First-principles data

We ran PBEsol on HSE06 geometries on a substitutional B impurity at the Si site paired with a Li interstitial defect (B_Si–Li_i) in alpha-quartz SiO2 (space group P3_221, no. 154) (charge +1, spin 1/2, about C1 symmetry, nucleus: O with 1 Si at 1.67 Å and 1 Li at 1.90 Å, with the most spin) and found that its isotropic ¹⁷O hyperfine coupling a is -22.8 MHz, its axial ¹⁷O hyperfine coupling b (A∥ = a + 2b) is -105 MHz, its quadrupole coupling eQVzz/h of ¹⁷O is -11.5 MHz and its net spin on the atom (in its Voronoi cell) is 0.713 electrons.

When a substitutional C impurity at the Al site paired with a substitutional Y impurity at the Al site (CAl–YAl) in alpha-Al2O3 (charge 0, spin 1/2, about C1 symmetry, nucleus: O with 1 C at 1.38 Å, 2 Al at 1.94 to 2.17 Å and 1 Y at 2.29 Å, 1.38 Å from the atom with the most spin) is calculated with HSE06, the isotropic ¹⁷O hyperfine coupling a is -15.7 MHz, the axial ¹⁷O hyperfine coupling b (A∥ = a + 2b) is -14.7 MHz, the quadrupole coupling eQVzz/h of ¹⁷O is -9.17 MHz, the field-gradient asymmetry η is 0.15, the net spin on the atom (in its Voronoi cell) is 0.075 electrons and the net s spin on the atom (in its PAW sphere) is 0.002 electrons.

When a substitutional La impurity at the Hf site paired with a substitutional Si impurity at the Hf site (LaHf–SiHf) in monoclinic HfO2 (space group P2_1/c, no. 14) (charge 0, spin 1/2, about C1 symmetry, nucleus: O with 3 Hf at 2.05 to 2.12 Å, 2.68 Å from the atom with the most spin) is calculated with PBEsol on HSE06 geometries (remark: a lower, rearranged state exists), the isotropic ¹⁷O hyperfine coupling a is -3.74 MHz, the axial ¹⁷O hyperfine coupling b (A∥ = a + 2b) is -4.56 MHz, the quadrupole coupling eQVzz/h of ¹⁷O is -0.49 MHz and the net spin on the atom (in its Voronoi cell) is 0.028 electrons.

When Sb on Hf's site in HfZrO4 (space group Pc) (polar orthorhombic phase, Hf and Zr in alternate (001) planes, charge 0, spin 1/2, about C1 symmetry, nucleus: O with 1 Hf at 2.06 Å, 1 Sb at 2.08 Å and 1 Zr at 2.19 Å, 2.08 Å from the atom with the most spin) is calculated with r²SCAN on HSE06 geometries (remark: this charge is never the stable one; in a test radical the isotropic part was over 25% off the all-electron value), the isotropic ¹⁷O hyperfine coupling a is -39.4 MHz and the axial ¹⁷O hyperfine coupling b (A∥ = a + 2b) is -10.8 MHz.

We ran HSE06 on a substitutional Ge impurity at the Zr site paired with a substitutional La impurity at the Zr site (GeZr–LaZr) in monoclinic ZrO2 (charge 0, spin 1/2, about C1 symmetry, nucleus: O with 3 Zr at 2.06 to 2.14 Å, 2.7 Å from the atom with the most spin) (remark: a lower, rearranged state exists) and found that its isotropic ¹⁷O hyperfine coupling a is -4.87 MHz, its axial ¹⁷O hyperfine coupling b (A∥ = a + 2b) is -3.72 MHz, its quadrupole coupling eQVzz/h of ¹⁷O is -0.60 MHz, its field-gradient asymmetry η is 0.48, its net spin on the atom (in its Voronoi cell) is 0.020 electrons and its net s spin on the atom (in its PAW sphere) is 0.001 electrons.

When a substitutional Sb impurity at the Ge site paired with a Ge vacancy defect (SbGe–VGe) in argutite (GeO2) (charge -2, spin 1/2, about C1 symmetry, nucleus: O with 3 Ge at 1.88 to 1.93 Å, 2.47 Å from the atom with the most spin) is calculated with r²SCAN on HSE06 geometries (remark: in a test radical the isotropic part was over 25% off the all-electron value), the isotropic ¹⁷O hyperfine coupling a is -19.8 MHz and the axial ¹⁷O hyperfine coupling b (A∥ = a + 2b) is -16.5 MHz.

When Pd on Mg's site in MgO (space group Fm-3m) (charge -1, spin 1/2, about D4h symmetry, nucleus: O with 5 Mg at 1.99 to 2.12 Å and 1 Pd at 2.24 Å, 2.24 Å from the atom with the most spin, mean of 4 alike) is calculated with PBEsol on HSE06 geometries, the isotropic ¹⁷O hyperfine coupling a is -44.8 MHz, the axial ¹⁷O hyperfine coupling b (A∥ = a + 2b) is -11.8 MHz, the quadrupole coupling eQVzz/h of ¹⁷O is -1.64 MHz and the net spin on the atom (in its Voronoi cell) is 0.071 electrons.

We ran PBEsol on HSE06 geometries on a substitutional Y impurity at the Zr site paired with a substitutional Y impurity at the Zr site (YZr–YZr) in ZrSiO4 (space group I4_1/amd, no. 141) (charge -1, spin 1/2, about Cs symmetry, nucleus: O with 1 Si at 1.61 Å, 1 Y at 2.23 Å and 1 Zr at 2.23 Å, 2.97 Å from the atom with the most spin, mean of 2 alike) and found that its isotropic ¹⁷O hyperfine coupling a is -2.49 MHz, its axial ¹⁷O hyperfine coupling b (A∥ = a + 2b) is -5.62 MHz and its net spin on the atom (in its Voronoi cell) is 0.035 electrons.

When a substitutional N impurity at the O site paired with an In vacancy defect (NO–VIn) in InGaZnO4 (indium gallium zinc oxide) (space group P2/m, no. 10) (Ga and Zn ordered in rows, charge -1, spin 1/2, on the In site with 6 O at a mean 2.19 Å and the O site with 1 Ga and 3 In at a mean 2.15 Å, about C1 symmetry, nucleus: O with 1 N at 1.35 Å, 1 Zn at 2.10 Å and 1 In at 2.31 Å, part of the defect, 1.35 Å from the atom with the most spin) is calculated with PBEsol on HSE06 geometries (remark: this charge is never the stable one), the isotropic ¹⁷O hyperfine coupling a is -17.3 MHz, the axial ¹⁷O hyperfine coupling b (A∥ = a + 2b) is -46.1 MHz, the quadrupole coupling eQVzz/h of ¹⁷O is -10.5 MHz and the net spin on the atom (in its Voronoi cell) is 0.275 electrons.

When a substitutional Al impurity at the Sn site paired with a substitutional Al impurity at the Sn site (AlSn–AlSn) in rutile SnO2 (charge 0, spin 1, about C1 symmetry, nucleus: O with 2 Al at 2.12 to 2.17 Å and 1 Sn at 2.21 Å, with the most spin) is calculated with HSE06, the isotropic ¹⁷O hyperfine coupling a is -26.2 MHz, the axial ¹⁷O hyperfine coupling b (A∥ = a + 2b) is -66.6 MHz, the quadrupole coupling eQVzz/h of ¹⁷O is -13.9 MHz, the field-gradient asymmetry η is 0.10, the net spin on the atom (in its Voronoi cell) is 0.920 electrons and the net s spin on the atom (in its PAW sphere) is 0.013 electrons.

When a substitutional Cu impurity at the Zn site paired with a substitutional S impurity at the O site (CuZn–SO) in wurtzite ZnO (charge +1, spin 1, about Cs symmetry, nucleus: O with 4 Zn at 1.95 to 1.98 Å, 5.39 Å from the atom with the most spin) is calculated with HSE06, the isotropic ¹⁷O hyperfine coupling a is -2.40 MHz, the axial ¹⁷O hyperfine coupling b (A∥ = a + 2b) is -1.60 MHz, the quadrupole coupling eQVzz/h of ¹⁷O is -0.55 MHz, the field-gradient asymmetry η is 0.03, the net spin on the atom (in its Voronoi cell) is 0.018 electrons and the net s spin on the atom (in its PAW sphere) is 0.001 electrons.

We ran HSE06 on a substitutional Al impurity at the B site paired with a substitutional O impurity at the N site (AlB–ON) in h-BN (space group P6_3/mmc, no. 194) (at the measured lattice, charge 0, spin 1/2, about Cs symmetry, nucleus: O with 2 B at 1.43 Å and 1 Al at 1.88 Å, part of the defect, 3.26 Å from the atom with the most spin) and found that its isotropic ¹⁷O hyperfine coupling a is -56.4 MHz, its axial ¹⁷O hyperfine coupling b (A∥ = a + 2b) is -6.84 MHz, its quadrupole coupling eQVzz/h of ¹⁷O is -5.32 MHz, its field-gradient asymmetry η is 0.52, its net spin on the atom (in its Voronoi cell) is 0.056 electrons and its net s spin on the atom (in its PAW sphere) is 0.006 electrons.